Calculated properties

formula & case & functional & remark & result \\
\hline
bare β-Ga$_{2}$O$_{3}$(010) & ordered monolayer of the phosphonic acid C6H7O3P (R-PO(OH)2 → RPO3H* + H*, R = phenyl, H* on a surface anion), packing density 1.46 molecules/nm², 1 per supercell & rev-vdW-DF2 & this kind of calculation missed its lab check; such tilts were far too large; protons moved, so the layer isn't quite the equation's product & tail tilt angle θ from the surface normal 80 degrees \\
reaction of F⁻ with the SiGe oxide cluster model Ge(OH)$_{3}$-OSiH$_{3}$ that breaks the Ge–O bond in aqueous solution & 2 extra explicit H2O, [etchant] = 1 M, associative pathway & LC-ωPBE-D3(BJ)/SMD//B3LYP-D4 & this method missed its lab check; the change with temperature is unreliable & log10 of the reaction rate per bond in 1/s from the Eyring equation at 80 °C with 1 M etchant 3.2 \\